Computed values

the third transition state in the aqueous cleavage of the Si-C bond of SiF3-CH2OH (a cluster model of a low-k film, as made or after a plasma) by HF2⁻, 3 further explicit waters, etchant at 1 mol/L, associative path; at this point: Si-C breaks and H transfer by ωB97M-V/SMD//B3LYP-D4 → Si-C Wiberg bond order (bond to the leaving group) 0.34, intrinsic atomic orbital charge on the central Si 1.97 e, intrinsic atomic orbital charge on the leaving C -0.49 e
the first transition state in the aqueous cleavage of the Si-C bond of Si(OH)3-CH3 (a cluster model of a low-k organosilicate) by OH⁻, 1 further explicit water, etchant at 1 mol/L, associative path; at this point: Si-O forms and H transfer by ωB97M-V/SMD//B3LYP-D4 → Si-C Wiberg bond order (bond to the leaving group) 0.77, intrinsic atomic orbital charge on the central Si 1.80 e, intrinsic atomic orbital charge on the leaving C -0.93 e, Si-O Wiberg bond order (forming bond) 0.23
intermediate in the aqueous cleavage of the Si-C bond of SiH-CH2 at a corner of the cage Si4(CH2)6, whose other corners bear H (a cluster model of SiC) by HF, 3 further explicit waters, etchant at 1 mol/L, direct path with no adduct; at this point: with the bond whole by ωB97M-V/SMD//B3LYP-D4 → Si-C Wiberg bond order (bond to the leaving group) 0.61, intrinsic atomic orbital charge on the central Si 1.25 e, intrinsic atomic orbital charge on the leaving C -1.05 e
second transition state in the aqueous cleavage of the Si-C bond of Si(OH)3-CH2F (a cluster model of a low-k film, as made or after a plasma) by HF2⁻, 3 further explicit waters, etchant at 1 mol/L, associative path; at this point: Si-C breaks and H transfer by ωB97M-V/SMD//B3LYP-D4 → Si-C Wiberg bond order (bond to the leaving group) 0.31, intrinsic atomic orbital charge on the central Si 1.88 e, intrinsic atomic orbital charge on the leaving C -0.42 e
first intermediate in the aqueous oxidation of the Si-C bond of Si(OH)F2-CH2SiH3 (a cluster model of SiC or SiCO) by H2O2 with F⁻, 3 further explicit waters, etchant at 1 mol/L, its parts already together, multistep oxidation; at this point: adduct by ωB97M-V/SMD//B3LYP-D4 → Si-C Wiberg bond order (bond to the leaving group) 0.75, intrinsic atomic orbital charge on the central Si 1.89 e, intrinsic atomic orbital charge on the leaving C -1.12 e
first transition state in the aqueous cleavage of the Si-C bond of Si(OH)3-CH2F (a cluster model of a low-k film, as made or after a plasma) by acid hydrolysis with H3O⁺, 3 further explicit waters, etchant at 1 mol/L, associative path; at this point: Si-O forms by ωB97M-V/SMD//B3LYP-D4 → Si-C Wiberg bond order (bond to the leaving group) 0.76, intrinsic atomic orbital charge on the central Si 1.81 e, intrinsic atomic orbital charge on the leaving C -0.37 e, Si-O Wiberg bond order (forming bond) 0.17
the intermediate in the aqueous cleavage of the Si-C bond of Si(OH)F2-CH2SiH3 (a cluster model of SiC or SiCO) by water (helped by NH3), 3 further explicit waters, etchant at 1 mol/L, associative path; at this point: adduct by ωB97M-V/SMD//B3LYP-D4 → Si-C Wiberg bond order (bond to the leaving group) 0.74, intrinsic atomic orbital charge on the central Si 1.85 e, intrinsic atomic orbital charge on the leaving C -1.12 e
second transition state in the aqueous oxidation of the Si-C bond of Si(OH)2F-CH2SiH3 (a cluster model of SiC or SiCO) by H2SO5, 3 further explicit waters, etchant at 1 mol/L, its parts already together, multistep oxidation; at this point: C-O forms, Si-C breaks, O-O breaks and 2 H transfers by ωB97M-V/SMD//B3LYP-D4 (remark: probably too high, as this functional overestimates saddles with a long O-O bond) → Si-C Wiberg bond order (bond to the leaving group) 0.51, intrinsic atomic orbital charge on the central Si 1.90 e, intrinsic atomic orbital charge on the leaving C -0.99 e
first intermediate in the aqueous cleavage of the Si-C bond of SiF3-C(SiH3)3 (a cluster model of SiC or SiCO) by HF2⁻, 3 further explicit waters, etchant at 1 mol/L, associative path; at this point: adduct by ωB97M-V/SMD//B3LYP-D4 → Si-C Wiberg bond order (bond to the leaving group) 0.72, intrinsic atomic orbital charge on the central Si 1.94 e, intrinsic atomic orbital charge on the leaving C -1.45 e